formula  system  theory  remark  initial-state Hf 4f core-level binding-energy shift relative to the perfect crystal, averaged over 2 atoms 3.7 Å from the defect center [eV]  initial-state Hf 4f core-level binding-energy shift relative to the perfect crystal, averaged over 2 atoms 4.0 Å from the defect center [eV]
baddeleyite-type HfO$_2$  complex of Ba replacing Hf and Ba replacing Hf, charge 0, on the O site with 3 Hf at 2.04 to 2.14 Å  DFT (r2SCAN)  such values missed their lab check, which had only other elements; the frozen core may make Hf's shifts 10 to 20% too large  0.04  -0.07